Calculated properties

tetragonal TiNb2CN2 (I4/mmm) by HSE06 -> formation energy -1.15 eV/atom
NbHfCN (I-4m2) by PBEsol -> formation energy -1.21 eV/atom
tetragonal MgTi2Zn (P4mm) by vdW-DF2 -> formation energy -0.07 eV/atom
tetragonal BaRhSi3 (I4mm) by r2SCAN+SOC -> formation energy -0.54 eV/atom